Calculated properties

r²SCAN run on extra Sn atom in hydrogenated amorphous silicon carbide (SiC:H) with 42% H, charge state q = 0, lowest-energy site per supercell, averaged over supercells (remark: the glass is a bond-switching model) finished: net spin moment = 0.0 μ_B
rev-vdW-DF2 run on reaction SiH3N(CH3)2* → N(CH3)2* + SiH3* on Ni-terminated δ-Ni2Si(100) (axes b < a < c) precovered with 22.9 Ni per nm², cell cross-section 1.05 nm^2 finished: N-Si bond length in the transition state (breaking bond) = 2.90 angstrom, magnitude of the TS imaginary frequency with the slab atoms held fixed = 158 cm^-1, transition-state net Bader charge of the adsorbate = 0.19 e, ΔZPE‡ (forward) = -0.20 eV